* MgS<sub>2</sub>Se<sub>2</sub>Zn<sub>3</sub> (space group #25): r2SCAN+rVV10 (remark: doubtful: it includes the strain energy of another functional's geometry) heat of formation -1.1 eV per atom
* AuHgSc (space group #63): DFT (LDA) density of states within about 0.4 eV of the Fermi energy 0.556 states/eV per atom